DFT results

| crystal | symmetry | system | functional | remark | spin-up minus spin-down electron count in the atom's Voronoi cell [electrons] |
|---|---|---|---|---|---|
| baddeleyite-type HfO2 | - | Sn_{Hf}–La_{Hf}, charge 0, spin 1/2, about C1 symmetry, nucleus: Sn with 6 O at 2.00 to 2.13 Å, part of the defect, 2.79 Å from the atom with the most spin | DD-PBE0 on HSE06 geometries | - | -0.005 |
| 4H-CSi | #186 | C_{i}–Si_{C}, 4H polytype, charge +1, spin 1/2, on the quasi-cubic site of C, about Cs symmetry, nucleus: Si with 3 C at 1.85 to 1.87 Å and 1 Si at 2.18 Å, 2.93 Å from the atom with the most spin, mean of 2 alike | PBEsol on HSE06 geometries | this charge is never the stable one | 0.046 |
| ordered Hf0.5Zr0.5O2 | #7 | Y_{Hf}–Ti_{Hf}, polar orthorhombic phase, Hf and Zr in alternate (001) planes, charge 0, spin 1/2, about C1 symmetry, nucleus: Zr with 7 O at 2.03 to 2.29 Å, 2.27 Å from the atom with the most spin | DD-PBE0 on HSE06 geometries | a lower, rearranged state exists | -0.005 |
| diamond cubic Si | Fd-3m | Pt on Si's site next to Se on Si's site, charge 0, spin 1, about C3v symmetry, nucleus: Si with 4 Si at 2.35 to 2.36 Å, 6.0 Å from the atom with the most spin, mean of 3 alike | r2SCAN on HSE06 geometries | the ground state is unsure; sensitive to the k-mesh | 0.014 |